Computed values

With r2SCAN+rVV10, we obtain for GdScSi (P4/nmm) a magnetization M of 2.94 μB per atom. With DFT (PBE), we obtain for LiGd₂FeO₆ (P2₁/c) a theoretical density of 7.09 g cm⁻³, a decomposition energy (negative if stable) of -31 meV/atom and a cohesive energy (E_coh) of 5.75 eV/atom. Calculations on Bi₂Po₃ (R-3m) with rev-vdW-DF2 yield a formation energy from the elements of -0.13 eV/atom. With DFT (PBE), we obtain for TbSF (Pnma) a formation energy from the elements of -3.00 eV/atom.